Calculated properties

| formula | symmetry | theory | minimum optical phonon frequency ω_min at the Γ point (imaginary modes negative) [cm-1] |
|---|---|---|---|
| Mn₄Pd₃Ni | #139 | PBEsol | 117.0 |
| Zr₄Ti₂MoBi | #38 | MACE-MPA-0 (machine-learned potential) | 44.29 |